Q: What does PET-OMat-S (machine-learned potential) give for the neutral Va_Ni defect (next to 4 Ga and 8 Ni) in FeGaNi6 (P4/mmm) (32-atom cell, from the pure elements)?
A: The defect formation enthalpy ΔHf is 1.19 eV.